Simulation summary

am-HfO2 with a surface OH concentration of 6.7 per nm², C atom (bonded to H and 2 C; one of 3 alike) of intact adsorbed pyridine, 0.84 nm⁻² coverage; r²SCAN on r²SCAN+rVV10 geometries (remark: one small patch, and a learned potential made the glass); Q_Bader of C (ground state) -0.10 e; Bader atomic charge q(C) in the core-hole final state, hole charge counted -1.26 e; Bader electron gain ΔN of the adsorbate in response to core ionization (overestimates the transferred charge) 0.14; max–min spread in initial-state C 1s chemical shifts among like atoms 0.34 eV
Ag at the Cu(111)/TiN(111) coincidence interface with N-terminated TiN, solute on the most open Cu site, one per 0.66 nm², 4:3 cell match, 30° rotation, TiN strain -2.4% and -2.4%; DFT-r2SCAN (remark: not checked against measurements; an idealized interface, with no sites tried inside the TiN); E_seg vs. substitutional solute in bulk Cu (E_seg < 0: segregation favored) -0.01 eV
gas-phase reaction Sc(vinyl)3 → ScH(vinyl)2 + C2H2; r²SCAN-D4//PBE0-D3(BJ) (remark: not checked against measurements); enthalpy of reaction at 298 K 210.5 kJ/mol
As1 In1 (No. 186), slip by [0001] on (10-10), slip between atomic layers separated by 2.49 Å; DFT-r2SCAN; slip vector magnitude 7.084 Å
aqueous cleavage of the Sn-O bond of Sn(CH3)(OH)2-OSn(OH)2CH3 (a cluster model of a tin-oxo resist) by water, hydrolysis in pure H₂O, 3 explicit waters in addition to the reactants; PBE0-D3(BJ)/SMD//B3LYP-D4 (remark: this method missed its lab check; includes the metal's uptake of water; the metal may hold too few waters; forms with a further bridge, which can be much lower, were left out); ΔG of the reactant complex vs. separated reactants (25 °C) -2.0 kJ/mol; ΔG‡ (Sn–O cleavage, 25 °C, vs. separated reactants) 17.4 kJ/mol; relative free energy of the product complex (PC) at 25 °C, with the sum of the isolated reactants set to zero 4.2 kJ/mol
gas-phase CO⁺ formation via e⁻ + Rh(SiH3)(CO) → Rh(SiH3) + CO⁺ + 2e⁻; ωB97M-V//ωB97X-D3(BJ) (remark: not checked against measurements); thermodynamic threshold energy at 0 K 16.15 eV
gas-phase reaction AsH2(tBu) + H2O → AsH2(OH) + isobutane; PBE0-D3(BJ) (remark: not checked against measurements); enthalpy of reaction at 298 K 9.8 kJ/mol; molar reaction entropy Δ_rS_m at 298 K and 1 bar 12 J/(mol K)
Sb substituting for Si at the coincidence interface of tetragonal MoSi2(110) with Si-terminated 3C-SiC(111), area per solute 0.71 nm², supercell with 4:9 surface cells, rotation angle 0.1°, in-plane strains in SiC of -2% and -2.3%; DFT-r2SCAN (remark: this method missed its lab check; an idealized interface, with no sites tried inside the SiC; includes a transfer of charge that parted faces wouldn't have); change in ideal work of separation per segregant atom, Rice-Wang thermodynamic model, segregant on the SiC fracture surface (negative if embrittling) -2.44 eV; change in ideal work of separation per unit area on solute segregation, solute remaining on the SiC surface -0.55 J m⁻²
alpha-Ga2O3 (R-3c), Fe on Ga's site, neutral, 5 unpaired electrons, 1e20 defects/cm³, averaged over directions; PBEsol (partly with r²SCAN force constants) + T-matrix and Boltzmann transport (remark: the same calculation in r2SCAN missed its lab check; leaves out scattering by the defect's spin or reorientation); lattice contribution to thermal conductivity at 300 K including boundary scattering with Lb = 20 nm 5.72 W/mK; lattice contribution to thermal conductivity at 300 K including boundary scattering with Lb = 100 nm 8.81 W/mK; lattice contribution to thermal conductivity at 300 K including boundary scattering with Lb = 1000 nm 12.9 W/mK
amorphous SiO2 film surface with an areal OH density of 4.1/nm², reaction O-H* + MoO2Cl2 → O-MoO2Cl* + HCl at a full inhibitor layer of (3-aminopropyl)triethoxysilane (bound by APTES + H* → SiC7H18NO2* + C2H6O; 1.4 per nm²), less one molecule per cell,, supercell area of 1.45 nm²; ωB97M-V//r²SCAN+rVV10 (remark: not checked against measurements; one patch of a glass that a learned potential made; the slab has a lower form); ΔETS (vs. separated reactants) 0.00 eV; barrier height measured from the adsorbed state 1.28 eV; ΔEr for forming the adsorbed products from the non-interacting reactants -0.65 eV; reaction energy including product desorption, relative to the separated reactants -0.36 eV
gas-phase reaction GaH2(NHMe) → GaH + MeNH2; ωB97M(2)//PBE0-D3(BJ) (remark: not checked against measurements); enthalpy of reaction at 298 K 120.8 kJ/mol
gaseous Ti(C5Me5)(OMe)⁺, doublet, cation of: methoxo(pentamethylcyclopentadienyl)titanium; ωB97X-D3(BJ); min. Ti-C distance (centre to ligand) 2.246 Å; longest centre–ligand distance r_max(Ti–C) 2.319 Å; Ti–O distance 1.771 Å; C5Me5-Ti-O angle 167 degrees
low-density a-InGaZnO4 model with ρ = 5.53 g·cm⁻³, Zn atom (bonded to 4 O; 3.77 Å from the defect) at an O vacancy (charge +2; the missing O was bonded to 1 Ga and 3 Zn; nearest metals Ga at 2.3 Å, Zn at 2.6 Å, Zn at 3.1 Å, Zn at 3.5 Å and Ga at 3.6 Å); DFT-r2SCAN (remark: such values missed their lab check; a learned potential made the glass; the sign means little, as η is near 1); electric quadrupole interaction constant C_Q(⁶⁷Zn) 23.7 MHz; electric field gradient asymmetry parameter 0.93
reaction Ti(C6H6)2(g) + 1/2 [AlI3]2(g) + 3/2 H2(g) → TiAl(s) + 2 C6H6(g) + 3 HI(g); optB88-vdW//rev-vdW-DF2 (remark: this method missed its lab check, putting depositions too far uphill); electronic energy change of the reaction, ΔE 2.68 eV; reaction free energy at 200 °C with each gas at 1 bar 1.22 eV; reaction free energy at 300 °C with each gas at 1 bar 0.93 eV; reaction free energy at 400 °C with each gas at 1 bar 0.65 eV
α-GeSe, zinc interstitial; DD-RSH-CAM; nearest-neighbor Zn-Se distance (charge state +2) 2.45 Å; nearest-neighbor Zn-Se distance (charge state 0) 2.46 Å
the gas-phase reaction Ru(C2H5)Cp(CO)2 + Si(OH)(NH2)3 → Ru(OSi(NH2)3)(C2H5)(CO)2 + CpH, second reactant: a molecular model of a silanol on nitride; surface modeled: silicon nitride; ωB97M-V//ωB97X-D3(BJ) (remark: another of the model's groups binds in the highest saddle, which may lie too low); transmission coefficient κ (Eckart tunneling, highest TS, 100 °C) 1; transmission coefficient κ (Eckart tunneling, highest TS, 200 °C) 1; transmission coefficient κ (Eckart tunneling, highest TS, 300 °C) 1; transmission coefficient κ (Eckart tunneling, highest TS, 400 °C) 1